* chalcopyrite copper aluminium diselenide, point defect $\mathrm{Mg_{Cu}}$, optimal growth conditions for forming the defect: r2SCAN with HSE06 band edges (remark: further charges may be stable) formation energy with Fermi level in mid gap 0.75 eV